First-principles data

Formula & Symmetry & Theory & Colour CIELAB (L*) & Colour CIELAB (a*) & Colour CIELAB (b*) & Colour CIELAB (C*) \\
\hline
Zr$_3$AlO & No. 63 & r2SCAN & 76 & -1 & 2 & 2 \\
CaCo$_4$Si$_6$ & No. 121 & r2SCAN & 74 & 1 & -3 & 3 \\